Calculated properties

Hf₀.₅Zr₀.₅O₂ (polar orthorhombic, No. 29) doped with Ge and Ce on 6.25% and 6.25% of the cation sites respectively, zero stress, single Hf₁₄Zr₁₄Ge₂Ce₂O₆₄ SQS, homogeneous polarization switching via the tetragonal phase by r2SCAN+rVV10 -> V/N_cation at the transition state 34.04 Å^3, calculated electronic band gap (at the transition state) 2.32 eV
silicon-I, pair made of tellurium on a lattice site and zinc on a lattice site (Te_{Si}–Zn_{Si}), charge state +1, total spin 1/2, point group approx. Cs by DD-PBE0 on HSE06 geometries (remark: probably depends on the cell's size) -> sum of Si atomic spin populations 0.91 electrons, sum of Te atomic spin populations 0.00 electrons, sum of Zn atomic spin populations 0.09 electrons
(101)-oriented alpha-cristobalite SiO₂ with 4.9 Q3 Si-OH surface sites per nm², band of the Mo-C stretch of CH3 bonded to Mo (one mode per cell) at the reacting site after the step O-MoCl4* + AlMe3 → O-MoMeCl3* + AlMe2Cl (earlier: MoCl5 binds at O-H and loses Cl as HCl), cell covering 1.6 square nanometres by r2SCAN+rVV10 (remark: such values missed their lab check in r2SCAN+rVV10; the product may have lower forms) -> harmonic normal-mode frequency 520 1/cm, harmonic wavenumber with deuterium substituted for hydrogen 449 1/cm
monoclinic zirconia [P2₁/c], pair made of zirconium-site aluminum and oxygen-site carbon (Al_{Zr}–C_{O}), charge 0, spin 1/2, on the O site with 3 Zr at a mean 2.09 Å, about C1 symmetry, nucleus: Al with 3 O at 1.78 to 1.89 Å and 1 C at 1.95 Å, part of the defect, 1.95 Å from the atom with the most spin by PBEsol on HSE06 geometries (remark: this charge is never the stable one; the isotropic part lacks core polarization) -> isotropic ²⁷Al HFCC -28.9 MHz, ²⁷Al anisotropic hyperfine constant b (A∥ = a + 2b) 1.71 MHz
Ni₂Al₃ [P3̄m1], vacancy-mediated bismuth diffusion, substituting for Al, as a complex with a vacant Al site by RPBE on r2SCAN geometries (remark: the same calculation in r2SCAN missed its lab check; an upper bound) -> diffusion activation energy at constant vacancy concentration 0.56 eV
a free-standing (110) film of 4 cation layers cut from rutile (P42/mnm) SnO2, 2×1 cell, with 2 NH3 taken up on each face per 43 Å² cell by LDA on r2SCAN+rVV10 geometries (remark: not checked against measurements; sensitive to the arrangement of H) -> absolute vacuum-level difference between the two surfaces 0.00 eV
wurtzite aluminum nitride [P6₃mc], pair made of aluminum-site calcium and a vacant aluminum site (Ca_{Al}–Va_{Al}), total magnetic moment 1 μB for q = +1 and 0 μB for q = 0 by DD-r2SCAN (remark: the same atoms are lower as another defect; such values missed their lab check) -> relaxation energy in charge state +1, from the equilibrium geometry of charge state 0 0.78 eV, SHR in charge state +1, from the geometry of charge state 0 13, effective phonon energy at charge +1, +1/0 configuration coordinate 50 meV, relaxation energy in charge state 0, from the equilibrium geometry of charge state +1 0.90 eV, SHR in charge state 0, from the geometry of charge state +1 15, effective phonon energy at charge 0, +1/0 configuration coordinate 53 meV
the gas-phase oxidative addition Ir(EtCp)(CO) + SiH4 → IrH(EtCp)(SiH3)(CO) by ωB97X-D3(BJ) -> triplet-path activation entropy from the free reactants (298 K, 1 bar) -143.6 J/(mol K), ZPE(TS) − ZPE(separated reactants) for the triplet channel 0.6 kJ mol⁻¹
formation of HCO* and OH* from HCOOH* on molybdenum (110) precovered with CO at an areal density of 7.1 × 10¹⁴ cm⁻², 1.12 nm² of surface per periodic cell by harmonic transition-state theory on rev-vdW-DF2 (remark: this method missed its lab check on clean surfaces' barriers) -> log10 of the forward rate coefficient in s⁻¹ at 200 °C 9.1, log10 of the forward rate coefficient in s⁻¹ at 300 °C 9.9, log10 of the forward rate coefficient in s⁻¹ at 400 °C 10.5
amorphous form of Ga₂O₃, Ga atom (bonded to 6 O; 2.61 Å from the defect) at interstitial H (charge -1; as a hydroxyl; nearest metals Ga at 2.5 Å, Ga at 2.6 Å, Ga at 2.9 Å, Ga at 3.2 Å and Ga at 3.2 Å) by r²SCAN (remark: such values missed their lab check; a learned potential made the glass; it may ionize in a larger cell; metals trap two of the electrons) -> ⁷¹Ga quadrupolar coupling constant C_Q -10.3 MHz, asymmetry parameter η of the electric field gradient tensor 0.57
Pd2Si [P-62m], Ti migration by the vacancy mechanism, on Pd's site, paired with a vacancy of Pd by r²SCAN -> QB(Ti, TS) from Bader charge analysis 1.41 e, Ti magnetic moment at the saddle point 1.01 Bohr magnetons, relaxation volume ΔV_rel at the transition state 4.9 Å^3, shortest Ti–Si separation in the transition-state geometry 2.65 Å, shortest Ti–Pd separation in the transition-state geometry 2.71 Å
SiH₂I* → SiHI* + H* on the Sc/Si-terminated ScSi(010) surface (lattice constants c < a < b) by harmonic transition-state theory on RPBE//rev-vdW-DF2 (remark: a bond is so stretched that an adsorbate may be little more than its pieces; the barrier may be far too high, as the path may not begin at the reactant's lowest pose; only an estimate, as no saddle converged; a reactant or product has no intact minimum) -> log10 of the forward rate coefficient in s⁻¹ at 200 °C 10.4, log10 of the forward rate coefficient in s⁻¹ at 300 °C 10.9, log10 of the forward rate coefficient in s⁻¹ at 400 °C 11.2
MoSi2 [I4/mmm], Ir migration by the vacancy mechanism, on Mo's site, paired with a vacancy of Mo by optB86b-vdW on r2SCAN geometries (remark: not checked against measurements; may not be converged with the cell's size) -> Eb(solute–vacancy), with Eb > 0 for attraction 0.31 eV
Ta segregant at the Σ11 (332)[11̄0] STGB in fcc Cu, one segregated atom for every 1.20 nm² of boundary by GGA-PBEsol (remark: only its sign in r2SCAN was checked against measurements) -> change in Griffith work of interfacial separation per solute atom (Rice-Wang, negative if embrittling), solute kept at the site where cleavage finds it 0.78 eV
Ta (tantalum) [P4₂/mnm], interstitial silver (Agᵢ) diffusion by PBEsol on r2SCAN geometries (remark: not checked against measurements; a lower path may be missing; activation energies built on it missed their lab check) -> activation energy for migration in the [001] direction 0.94 eV, barrier to long-range 3D migration 1.16 eV
β-Si3N4(0001) with 6.0 NH2 and 6.0 NH per nm², band of the antisymmetric N-C stretch of CH3 bonded to N (one mode per cell) at the reacting site after the step N-H* + SiMe3(NMe2) → N-SiMe2(NMe2)* + CH4, 1.5 nm² cell by r2SCAN+rVV10 (remark: the product may have lower forms) -> mean bond distance of the stretching bonds 1.453 Å, k∥ (Cartesian, interatomic, along the bond) 20.5 eV/Å²
OH-terminated amorphous InGaZnO₄ (6.9 OH nm⁻²), band of the bend of OH bonded to Ga and In (the 2nd highest in wavenumber of 3 such; one mode per cell) at the reacting site before the step O-H* + O-SiH2(NEt2)* → (O)2SiH2* + HNEt2 (earlier: SiH2(NEt2)2 binds at O-H and loses NEt2 as HNEt2), cell covering 1.2 square nanometres by r2SCAN+rVV10 (remark: not checked against measurements; one small patch, and a learned potential made the glass) -> infrared intensity I⊥ (per cell, field perpendicular to the surface plane) 1.4 km/mol
zinc-blende ZnS [F4̄3m], interstitial nitrogen (Nᵢ) diffusion, path: the lowest for long-range travel, charge -1 by r²SCAN (remark: not checked against measurements) -> migration energy ΔEm 1.50 eV
InAlP2 (P-4m2) with Te on 6.25% of the P sites (1.4×10²¹ cm⁻³), ordered alloy, periodic array of neutral dopants, at the undoped r2SCAN lattice, no spin-orbit coupling by TASK on r2SCAN geometries (remark: the same calculation in HSE06 missed its lab check) -> optical effective mass for the same electron doping modeled by a rigid Fermi-level shift in the undoped host 0.455 m₀, unscreened intraband plasma energy ħω_p of the dopant-free host with the Fermi level rigidly shifted to the same electron density 2.03 eV
zinc-blende gallium arsenide [F4̄3m], pair made of gallium-site boron and a vacant arsenic site (B_{Ga}–Va_{As}), charge 0, spin 1/2, about Cs symmetry, nucleus: As with 4 Ga at 2.45 to 2.46 Å, 5.87 Å from the atom with the most spin, mean of 2 alike by PBEsol on HSE06 geometries (remark: this charge is never the stable one) -> ⁷⁵As nuclear quadrupole coupling constant 11.9 MHz, Voronoi spin population of the atom 0.020 electrons
pre-reaction complex of the gas-phase ligand exchange IrHF₅ + BH₃ → IrH₂F₄ + BH₂F, quartet PES by ωB97M-V//ωB97X-D3(BJ) (remark: not checked against measurements; strong spin-orbit coupling is left out) -> 298 K enthalpy referenced to the isolated reactants -127.4 kJ mol⁻¹
RhSi (rhodium silicide) [Pnma], rhodium-site lithium (Li_{Rh}) by PBEsol on r2SCAN geometries (remark: not checked against measurements) -> dissolution energy of Li with elemental bulk Li and Rh as reference states 1.65 eV
amorphous HfSiO4, reaction Hf-O + H2S → Hf-SH + H-O of one molecule with one Hf-O bond, at one 2.06 Å bond picked as typical, with the attacked Hf bonded to 6 O, and the leaving O to 3 Hf at angles of 111° and 115° to the bond by PBE0-D3(BJ) on r2SCAN+rVV10 geometries (remark: not checked against measurements; a learned potential made the glass; other bonds change too; the search is unsure in glasses with a metal) -> pre-reaction complex (PRC) formation energy from the free gas molecule and the empty glass host 0.72 eV
octafluorocyclobutane adsorbed on GaN(0001), with OH on three in four of the top Ga atoms and H2O on the rest, adsorbed without dissociation, 0.95/nm² by RPBE-D3//r2SCAN+rVV10 (remark: not checked against measurements; the slab has an unscreened polarization field; the surface is metastable, as it has a lower form) -> Ead (negative values indicate attraction to the surface) -0.21 eV
clean Al(111), band of the antisymmetric Ru-Al stretch of Al bonded to eight Al and Ru (mixed with the motion of the slab's own bonds; one mode per cell) at the reacting site after the step RuCp2 → Ru(C5H5)* + C5H5*, cell covering 1.1 square nanometres by GGA-PBEsol (remark: not checked against measurements; the product may have lower forms; less sure, as it couples to atoms that were held) -> infrared intensity I⊥ (per cell, field perpendicular to the surface plane) 0.0 km/mol
amorphous In-Zn oxide (In:Zn = 1:5), Zn atom (bonded to 5 O; to 4 O without the defect; 3.71 Å from the defect) at an O vacancy (charge 0; the missing O was bonded to 1 In and 3 Zn; nearest metals In at 2.1 Å, Zn at 2.2 Å, Zn at 2.5 Å, Zn at 2.7 Å and Zn at 3.1 Å) by LAK on r2SCAN geometries (remark: such values missed their lab check; a learned potential made the glass; it may ionize in a larger cell) -> ⁶⁷Zn quadrupolar coupling constant C_Q -24.7 MHz
cubic indium oxide, indium-site iridium (Ir_{In}), charge +3, spin 3/2, on the In site with 6 O at a mean 2.18 Å, about S6 symmetry, nucleus: O with 1 Ir at 1.93 Å and 3 In at 2.27 to 2.38 Å, 1.93 Å from the atom with the most spin, mean of 6 alike by HSE -> p-orbital spin population in the atom's PAW sphere 0.125 electrons
S on As's site in free-standing monolayer arsenene (buckled honeycomb) by rev-vdW-DF2 (remark: such values missed their lab check) -> (+/0) level relative to the valence band maximum 0.53 eV, (+/0) level's depth below the conduction band minimum 1.03 eV, defect level ε(+1/0) with respect to the vacuum level -4.96 eV, (0/-) level relative to the valence band maximum 1.36 eV, (0/-) level's depth below the conduction band minimum 0.20 eV, defect level ε(0/-1) with respect to the vacuum level -4.13 eV
TiN (titanium nitride) [Fm3̄m], (100) cleavage with B replacing N atoms at the fracture plane, B at 2.79 atoms per nm² = 1 per 4 primitive cells of the plane, no net charge, fracture between atomic planes spaced 2.12 Å, Ti+N-terminated on both sides by PBEsol on rescaled r2SCAN geometries (remark: not checked against measurements) -> change in relaxed cleavage energy per boron atom (energy of segregation from the crystal to the cleaved surface, negative means embrittlement) 0.05 eV, relative change in relaxed cleavage energy compared with the pristine crystal 0.7 %, relaxed W_sep (total for the two surfaces) 3.00 J/m²
reaction SiH3Cl* → SiH3* + Cl* on Ni-terminated δ-Ni2Si(100) (axes b < a < c) precovered with 5.7 Cl per nm², 1.05 nm² of surface per periodic cell by harmonic transition-state theory on optB88-vdW//rev-vdW-DF2 (remark: the same calculation in rev-vdW-DF2 missed its lab check on clean surfaces' barriers; the barrier may be too high, as the path starts above the reactants' lowest state) -> lg(k_rev/s⁻¹) at 300 °C, site-normalised, unit coverages 8.8, log₁₀ of the reaction probability per gas-surface collision at 300 °C, without blocking by the layer 0.0
aqueous etching of the Hf-O bond in a Hf(OH)₃-OY(OH)₂(H₂O) cluster modelling doped or mixed HfO₂ by anionic HF₂⁻, 3 extra explicit H2O, [etchant] = 1 M, incoming ligand coordinates to the metal first by ωB97M-V/C-PCM//B3LYP-D4 (remark: this method missed its lab check; includes the metal's uptake of water; the metal may hold too few waters; forms with a further bridge, which can be much lower, were left out) -> Gibbs free energy of TS2 (Hf–F bond formation) relative to the separated reactants at 25 °C -160.5 kJ mol⁻¹, Gibbs energy of the 2nd intermediate with respect to the infinitely separated reactants at 25 °C (bond retained, new group other than water coordinated to the metal) -245.1 kJ mol⁻¹, free energy of the third transition state (Hf-O bond breaking) with respect to the isolated reactants at 25 °C -174.3 kJ mol⁻¹
DD channel e⁻ + Ru(CH2CHCH2)I(CO) → RuI(CO)⁻ + CH2CHCH2⁺ + e⁻ (gas phase) by CCSD(T)//ωB97X-D3(BJ) (remark: not checked against measurements; some of this molecule's thresholds have a large triples correction) -> 0 K thermochemical limit for the reaction 8.95 eV